DFT results

* Pt2RhCr (P3121): r2SCAN D_calc 15.77 g/cm^3, cohesive energy (E_coh) 5.36 eV atom⁻¹, electronic density of states at the Fermi level N(E_F) 1.06 per eV per atom
* SiNH (Pca21): r2SCAN D_calc 2.02 g/cm^3, cohesive energy (E_coh) 4.67 eV atom⁻¹
* V2NaO4 (C2/m): PBE D_calc 3.82 g/cm^3, energy relative to competing phases 58 meV/atom, cohesive energy (E_coh) 5.71 eV atom⁻¹, electronic density of states at the Fermi level N(E_F) 0.42 per eV per atom
* δ-InNi: r2SCAN D_calc 9.54 g/cm^3, cohesive energy (E_coh) 3.64 eV atom⁻¹, electronic density of states at the Fermi level N(E_F) 0.43 per eV per atom
* NbCuBaSe4 (C2): r2SCAN+rVV10 D_calc 5.17 g/cm^3, energy relative to competing phases 7 meV/atom, cohesive energy (E_coh) 4.62 eV atom⁻¹
* RhCeAs (P-6m2): r2SCAN D_calc 8.73 g/cm^3, cohesive energy (E_coh) 5.32 eV atom⁻¹, electronic density of states at the Fermi level N(E_F) 0.607 per eV per atom
* Y3CaRb3Se7 (R3m): r2SCAN+rVV10 D_calc 4.45 g/cm^3, cohesive energy (E_coh) 4.67 eV atom⁻¹
* Tl3TaS4 (I-43m): rev-vdW-DF2 D_calc 6.72 g/cm^3, energy relative to competing phases -36 meV/atom
* rhombohedral zinc thioindate: r2SCAN+rVV10 D_calc 4.42 g/cm^3, energy relative to competing phases 79 meV/atom, cohesive energy (E_coh) 3.51 eV atom⁻¹; vs observed: density = 4.38 g/cm³ ((III)a layered polytype)
* Cu5LaAs3 (Cmcm): r2SCAN D_calc 7.66 g/cm^3, energy relative to competing phases 29 meV/atom, cohesive energy (E_coh) 3.97 eV atom⁻¹, electronic density of states at the Fermi level N(E_F) 0.26 per eV per atom
* IrRu3Si2 (P4/mmm): PBE D_calc 11.60 g/cm^3, energy relative to competing phases 81 meV/atom, cohesive energy (E_coh) 6.50 eV atom⁻¹, electronic density of states at the Fermi level N(E_F) 0.78 per eV per atom
* MnMgS2 (R-3m): r2SCAN D_calc 3.37 g/cm^3, energy relative to competing phases 37 meV/atom, cohesive energy (E_coh) 4.07 eV atom⁻¹